Ba2SrO3 [Fddd], S substituting for O (site 1 of 2), 1 in 12; vdW-DF-cx; calculated width of the largest electronic gap close to E$_F$ 2.361 eV; calculated HOMO-LUMO energy gap ΔE$_{HL}$ 2.361 eV
rhombohedral IrNi [R-3m], Pt$_\text{Ni}$ defect, 1-in-16 replacement; DFT-HSE06; DOS within ~0.4 eV of E$_F$ 0.801 states/eV per atom
triclinic TaW [P-1]; DFT-r2SCAN; a-axis length 5.353 Å; b lattice parameter 5.598 Å; c-axis lattice parameter 9.534 Å
trigonal Nb$_5$WC$_3$ [P3m1]; DFT-HSE06; DOS within ~0.4 eV of E$_F$ 0.297 states/eV per atom